compound, space group, theory, remark, result
AlBr6Sc, "Fm-3m, #225", HSE06 hybrid DFT, -, E_form -1.4 eV per atom
GeMnSc, "Pnma, #62", DFT (PBEsol), not the ground state, volume per atom 16 Å³/atom